Simulation summary

compound & symmetry & system & functional & remark & result \\
\hline
L12 MgAg3 & Pm-3m & +1.5% biaxial strain in the (001) plane & PBEsol & doubtful & energy relative to the unstrained cell 2.769 meV/atom \\
monoclinic ordered GeS0.5Te0.5 & Cm & -2% biaxial strain in the (100) plane & MACE-MPA-0 (machine-learned potential) & - & energy relative to the unstrained cell 4.096 meV/atom; mean in-plane stress, positive in tension -1.295 GPa \\
orthorhombic Pb4 Pd1 & Ccce & -0.5% uniaxial strain along [010] & EAM (force field) & - & energy relative to the unstrained cell 0.021 meV/atom; uniaxial stress, positive in tension -0.040 GPa \\
trigonal Mg1 O3 Zn2 & P3m1 & -2% uniaxial strain along [1-100] & rigid-ion Morse (force field) & - & energy relative to the unstrained cell 1.397 meV/atom; uniaxial stress, positive in tension -1.859 GPa \\